DFT results

rhombohedral Ba<sub>4</sub>Mn<sub>3</sub>HfO<sub>12</sub> in R-3m, no. 166 | r2SCAN+U | largest phonon frequency in the Brillouin zone: 797 1/cm | average phonon wavenumber: 328 1/cm | Debye temp. (from avg. phonon frequency): 630 K | width of the widest forbidden frequency range between phonon bands: 38 1/cm | E<sub>ZPE</sub>: 61.1 meV per atom | c<sub>V</sub>(298 K): 0.363 J g⁻¹ K⁻¹
Ti<sub>4</sub>GaC<sub>3</sub> MAX phase | r2SCAN | largest phonon frequency in the Brillouin zone: 722 1/cm | average phonon wavenumber: 391 1/cm | Debye temp. (from avg. phonon frequency): 750 K | width of the widest forbidden frequency range between phonon bands: 71 1/cm | E<sub>ZPE</sub>: 72.7 meV per atom | c<sub>V</sub>(298 K): 0.492 J g⁻¹ K⁻¹
calcite-type FeBO<sub>3</sub> | r2SCAN+U | largest phonon frequency in the Brillouin zone: 1348 1/cm | frequency of the uppermost LO branch as q → 0: 1343 1/cm | average phonon wavenumber: 540 1/cm | Debye temp. (from avg. phonon frequency): 1037 K | width of the widest forbidden frequency range between phonon bands: 274 1/cm | E<sub>ZPE</sub>: 100.5 meV per atom; vs expt.: Debye temperature = 830.2 K (single crystal, 298 K, from elastic constants, Hill average from single-crystal elastic constants, Brillouin scattering)
Er<sub>2</sub>CdS<sub>4</sub> spinel | r2SCAN | largest phonon frequency in the Brillouin zone: 343 1/cm | average phonon wavenumber: 180 1/cm | Debye temp. (from avg. phonon frequency): 346 K | width of the widest forbidden frequency range between phonon bands: 20 1/cm | E<sub>ZPE</sub>: 33.5 meV per atom | c<sub>V</sub>(298 K): 0.281 J g⁻¹ K⁻¹
K2ZnF4 in I4/mmm | r2SCAN | largest phonon frequency in the Brillouin zone: 514 1/cm | frequency of the uppermost LO branch as q → 0: 479 1/cm | average phonon wavenumber: 202 1/cm | Debye temp. (from avg. phonon frequency): 387 K | width of the widest forbidden frequency range between phonon bands: 0 1/cm | E<sub>ZPE</sub>: 37.6 meV per atom
cubic Rb<sub>8</sub>Ga<sub>5</sub>H<sub>15</sub> in Fd-3, no. 203 | r2SCAN | largest phonon frequency in the Brillouin zone: 1671 1/cm | average phonon wavenumber: 493 1/cm | Debye temp. (from avg. phonon frequency): 946 K | width of the widest forbidden frequency range between phonon bands: 770 1/cm | E<sub>ZPE</sub>: 91.7 meV per atom | c<sub>V</sub>(298 K): 0.452 J g⁻¹ K⁻¹
monoclinic ZrSnO<sub>4</sub> in C2/c, no. 15 | r2SCAN | largest phonon frequency in the Brillouin zone: 745 1/cm | average phonon wavenumber: 374 1/cm | Debye temp. (from avg. phonon frequency): 718 K | width of the widest forbidden frequency range between phonon bands: 0 1/cm | E<sub>ZPE</sub>: 69.6 meV per atom | c<sub>V</sub>(298 K): 0.410 J g⁻¹ K⁻¹
LaSiBO<sub>5</sub> stillwellite in P3<sub>1</sub>, no. 144 | r2SCAN | largest phonon frequency in the Brillouin zone: 1156 1/cm | frequency of the uppermost LO branch as q → 0: 1145 1/cm | average phonon wavenumber: 519 1/cm | Debye temp. (from avg. phonon frequency): 996 K | width of the widest forbidden frequency range between phonon bands: 27 1/cm | E<sub>ZPE</sub>: 96.6 meV per atom
tetragonal Li<sub>2</sub>PdF<sub>6</sub> in P4<sub>2</sub>/mnm, no. 136 | r2SCAN | largest phonon frequency in the Brillouin zone: 654 1/cm | frequency of the uppermost LO branch as q → 0: 654 1/cm | average phonon wavenumber: 322 1/cm | Debye temp. (from avg. phonon frequency): 619 K | width of the widest forbidden frequency range between phonon bands: 45 1/cm | E<sub>ZPE</sub>: 60.0 meV per atom
monoclinic C<sub>4</sub>H<sub>9</sub>Li<sub>2</sub>MoNO<sub>9</sub> in C2/m, no. 12 | r2SCAN+U+rVV10 | largest phonon frequency in the Brillouin zone: 3665 1/cm | frequency of the uppermost LO branch as q → 0: 3664 1/cm
cubic Er<sub>2</sub>Ru<sub>2</sub>O<sub>7</sub> in Fd-3m, no. 227 | r2SCAN (remark: may be too low, without LO-TO splitting) | largest phonon frequency in the Brillouin zone: 729 1/cm
hexagonal Zr<sub>5</sub>Sb<sub>4</sub> in P6<sub>3</sub>/mcm, no. 193 | r2SCAN | largest phonon frequency in the Brillouin zone: 252 1/cm | average phonon wavenumber: 139 1/cm | Debye temp. (from avg. phonon frequency): 267 K | width of the widest forbidden frequency range between phonon bands: 0 1/cm | E<sub>ZPE</sub>: 25.9 meV per atom | c<sub>V</sub>(298 K): 0.228 J g⁻¹ K⁻¹
AgZn(SO4)2 in C2/m | r2SCAN (remark: has imaginary modes; may be too low, without LO-TO splitting) | largest phonon frequency in the Brillouin zone: 1207 1/cm
monoclinic Ca<sub>5</sub>SeS<sub>4</sub> in C2/m, no. 12 | r2SCAN | largest phonon frequency in the Brillouin zone: 338 1/cm | frequency of the uppermost LO branch as q → 0: 338 1/cm | average phonon wavenumber: 191 1/cm | Debye temp. (from avg. phonon frequency): 366 K | width of the widest forbidden frequency range between phonon bands: 0 1/cm | E<sub>ZPE</sub>: 35.5 meV per atom
monoclinic Rb<sub>2</sub>CN<sub>2</sub> in C2/m, no. 12 | r2SCAN | largest phonon frequency in the Brillouin zone: 2077 1/cm | frequency of the uppermost LO branch as q → 0: 2077 1/cm | average phonon wavenumber: 394 1/cm | Debye temp. (from avg. phonon frequency): 756 K | width of the widest forbidden frequency range between phonon bands: 715 1/cm | E<sub>ZPE</sub>: 73.3 meV per atom
BaZnF6 in R-3m | r2SCAN (remark: has imaginary modes; may be too low, without LO-TO splitting) | largest phonon frequency in the Brillouin zone: 529 1/cm
tetragonal Cu<sub>2</sub>InAlS<sub>4</sub> in I-42m, no. 121 | r2SCAN | largest phonon frequency in the Brillouin zone: 469 1/cm | frequency of the uppermost LO branch as q → 0: 468 1/cm | average phonon wavenumber: 221 1/cm | Debye temp. (from avg. phonon frequency): 424 K | width of the widest forbidden frequency range between phonon bands: 54 1/cm | E<sub>ZPE</sub>: 41.1 meV per atom
trigonal Ba<sub>3</sub>CoSn<sub>2</sub>O<sub>9</sub> in P-3m1, no. 164 | r2SCAN+U | largest phonon frequency in the Brillouin zone: 754 1/cm | frequency of the uppermost LO branch as q → 0: 752 1/cm | average phonon wavenumber: 280 1/cm | Debye temp. (from avg. phonon frequency): 537 K | width of the widest forbidden frequency range between phonon bands: 0 1/cm | E<sub>ZPE</sub>: 52.1 meV per atom
trigonal AgPtAsO<sub>6</sub> in P-31c, no. 163 | r2SCAN (remark: may be too low, without LO-TO splitting) | largest phonon frequency in the Brillouin zone: 683 1/cm
monoclinic AgCrHfS<sub>4</sub> in Cm, no. 8 | r2SCAN | largest phonon frequency in the Brillouin zone: 360 1/cm | frequency of the uppermost LO branch as q → 0: 359 1/cm | average phonon wavenumber: 201 1/cm | Debye temp. (from avg. phonon frequency): 385 K | width of the widest forbidden frequency range between phonon bands: 0 1/cm | E<sub>ZPE</sub>: 37.4 meV per atom
AgMnCr4Se8 in F-43m | r2SCAN | largest phonon frequency in the Brillouin zone: 273 1/cm | average phonon wavenumber: 165 1/cm | Debye temp. (from avg. phonon frequency): 317 K | width of the widest forbidden frequency range between phonon bands: 14 1/cm | E<sub>ZPE</sub>: 30.7 meV per atom | c<sub>V</sub>(298 K): 0.328 J g⁻¹ K⁻¹
rhombohedral Mg<sub>3</sub>Ni<sub>5</sub>O<sub>8</sub> in R-3m, no. 166 | r2SCAN+U | largest phonon frequency in the Brillouin zone: 633 1/cm | frequency of the uppermost LO branch as q → 0: 624 1/cm | average phonon wavenumber: 352 1/cm | Debye temp. (from avg. phonon frequency): 675 K | width of the widest forbidden frequency range between phonon bands: 0 1/cm | E<sub>ZPE</sub>: 65.4 meV per atom
orthorhombic PbBi<sub>2</sub>S<sub>4</sub> in Pnma, no. 62 | r2SCAN+rVV10 | largest phonon frequency in the Brillouin zone: 299 1/cm | frequency of the uppermost LO branch as q → 0: 299 1/cm | average phonon wavenumber: 140 1/cm | Debye temp. (from avg. phonon frequency): 268 K | width of the widest forbidden frequency range between phonon bands: 0 1/cm | E<sub>ZPE</sub>: 26.0 meV per atom
triclinic La<sub>2</sub>FeGeO<sub>6</sub> in P-1, no. 2 | r2SCAN+U | largest phonon frequency in the Brillouin zone: 701 1/cm | average phonon wavenumber: 314 1/cm | Debye temp. (from avg. phonon frequency): 603 K | width of the widest forbidden frequency range between phonon bands: 16 1/cm | E<sub>ZPE</sub>: 58.4 meV per atom | c<sub>V</sub>(298 K): 0.400 J g⁻¹ K⁻¹